{"compound": "monoclinic Si8C7Ge", "space_group": "Pm", "system": "point defect B_Si (site 1 of 8), substituted fraction x = 1/16", "method": "LDA", "remark": "doubtful: it includes the strain energy of another functional's geometry", "substitutional energy [eV]": 0.7}
{"compound": "orthorhombic NiGe", "space_group": "Pnma", "system": "(100) surface, 10.8 Å film", "method": "PBEsol", "remark": "doubtful: it includes the strain energy of another functional's geometry", "surface energy σ [J/m²]": 2.1}
{"compound": "tetragonal MnFe(110)", "space_group": "P4/mmm", "system": "6.9 Å thick", "method": "MEAM (force field)", "surface energy σ [J/m²]": 1.9}
{"compound": "orthorhombic MgCu2O3(010)", "space_group": "Pmmn", "system": "9.5 Å thick", "method": "PBE", "magnetic moment per atom [μ_B/atom]": 0.1}
{"compound": "orthorhombic IrSbTe(100)", "space_group": "Pca2_1", "system": "9.6 Å thick", "method": "PBE", "remark": "doubtful: it includes the strain energy of another functional's geometry", "surface energy σ [J/m²]": 1.0}
{"compound": "InGaAl2N4", "space_group": "Pm", "system": "neutral In vacancy, 32-atom cell", "method": "HSE06@PBE", "theoretical largest eigenvalue gap in the neighborhood of the Fermi level [eV]": 1.214, "theoretical E_gap (HOMO-LUMO) [eV]": 0.498, "total spin moment per cell [Bohr magnetons]": 3, "maximum atom-resolved spin moment [Bohr magnetons]": 0.233}
{"compound": "tetragonal SnSiO4", "space_group": "I-4", "system": "point defect Ag_Si, substituted fraction x = 1/5", "method": "PBEsol", "total spin moment per cell [Bohr magnetons]": 1, "maximum atom-resolved spin moment [Bohr magnetons]": 0.157}
{"compound": "Hf2CoCuGe2", "space_group": "R3m", "system": "(11-20) surface, 8.2 Å film", "method": "PBE", "E_vac − E_CBM [eV]": 4.1}
{"compound": "Hf3CN2", "space_group": "P-3m1", "method": "PBE", "remark": "without LO-TO splitting", "ω_max(Γ) [cm-1]": 599}
{"compound": "rocksalt indium nitride(110)", "space_group": "Fm-3m", "system": "6.6 Å thick", "method": "PBEsol", "work function φ [eV]": 4.5}
{"compound": "tetragonal HgZn4As3", "space_group": "P4/mmm", "system": "point defect Hg_i⁰, 32-atom supercell", "method": "WC", "DOS near EF (about ±0.4 eV) [states/eV per atom]": 0.245}
{"compound": "monoclinic Hf2TiS3Se3", "space_group": "Cm", "method": "r2SCAN+D3(BJ)", "unit cell dimension a [angstrom]": 18.81, "lattice constant b [angstrom]": 3.620, "lattice constant c [angstrom]": 5.992, "ρ [g/cm³]": 6.007, "avg. NN distance rNN [angstrom]": 2.523, "lattice angle β of the conventional cell [degrees]": 90.39}